- amorphous InGaZnO4, O atom (bonded to 1 Ga and 3 Zn; 2.74 Å from the defect) at an O vacancy (charge +2; the missing O was bonded to 1 In, 1 Ga and 1 Zn; nearest metals In at 2.1 Å, Zn at 2.2 Å, Ga at 2.4 Å, Zn at 2.9 Å and Zn at 3.0 Å): HSE06 on r2SCAN geometries (remark: such values missed their lab check; a learned potential made the glass) ¹⁷O quadrupolar coupling constant C_Q -3.31 MHz